DFT results

Formula; System; Method; Remark; Result
bare TiN(100); "reaction [C4H9S]* + RuCpEt(CO)2 → [C4H9S]Ru(C5H5)Et(CO)* + CO (RuCpEt(CO)2 = dicarbonyl(cyclopentadienyl)(ethyl)ruthenium) at a full inhibitor layer of butanethiol (bound by BuSH → C4H9S* + ½ H2; 5.6 per nm²), less one molecule per cell,, 1.78 nm² cell"; r2SCAN+rVV10; "not checked against measurements; other bonds change too; the reference layer relaxed to a lower form"; energy of the separated products relative to the separated reactants 1.84 eV
amorphous SiO2 surface with an OH density of 4.1 nm⁻²; "H2O adsorbed on a full inhibitor layer of trimethoxy(phenyl)silane (bound by SiPh(OMe)3 + H* → SiC8H11O2* + CH4O; 2.1 per nm²), 10 Pa gas pressure, 1.45 nm² cell"; transition-state theory on ωB97M-V//r2SCAN+rVV10; "r2SCAN+rVV10 missed its lab check on layers' densities and losses; one patch of a glass that a learned potential made; the slab has a lower form"; log10(θ) at adsorption-desorption equilibrium for the intact molecule, 250 °C, reactions ignored -6.1
clean (111) surface of copper; "reaction AlH3(NMe3) → AlH2(NMe3)* + H* (AlH3(NMe3) = trihydrido(trimethylamine)aluminium) at a full inhibitor layer of aniline (bound by aniline → C6H6N* + ½ H2; 5.4 per nm²), less one molecule per cell,, surface cell area 1.48 nm²"; r2SCAN+rVV10; other bonds change too; "reacting Al–H bond distance at the saddle point 2.11 angstrom; reacting H–Cu bond distance at the saddle point 1.91 angstrom"
amorphous HfO2 with 6.7 OH per nm²; "reaction [C3H3N2]H* + HfCl4 → [C3H3N2]HfCl3* + HCl at a full inhibitor layer of imidazole (bound by imidazole + OH* → C3H3N2* + H2O; 3.3 per nm²), 1.19 nm² cell"; optB88-vdW//r2SCAN+rVV10; "not checked against measurements; one patch of a glass that a learned potential made"; energy of the separated products relative to the separated reactants -0.65 eV
clean (0001) surface of ruthenium; "reaction HfCp(NMe2)3 → C11H22HfN3* + H* (by C-H scission; HfCp(NMe2)3 = (cyclopentadienyl)tris(dimethylamido)hafnium) at a full inhibitor layer of 1-octanethiol (bound by OctSH → C8H17S* + ½ H2; 5.7 per nm²), surface cell area 1.57 nm²"; optB88-vdW//r2SCAN+rVV10; "not checked against measurements; from a constrained structure, not a true saddle; the inhibitors move aside, over an unknown barrier"; "ETS − E(separated reactants) 7.51 eV; activation barrier from the adsorbed state 8.23 eV; inhibitor-induced shift in transition-state energy (inhibited minus uninhibited surface, each at its best site) 9.69 eV"
clean (110) surface of tungsten; "reaction [C6H6N]* + Ta(NMe2)5 → NMe2* + [C6H6N]Ta(NMe2)4* (Ta(NMe2)5 = pentakis(dimethylamido)tantalum) at a full inhibitor layer of aniline (bound by aniline → C6H6N* + ½ H2; 2.7 per nm²), less one molecule per cell,, surface cell area 1.48 nm²"; rev-vdW-DF2//r2SCAN+rVV10; "not checked against measurements; from a constrained structure, not a true saddle"; "ETS − E(separated reactants) 1.04 eV; activation barrier from the adsorbed state 1.97 eV"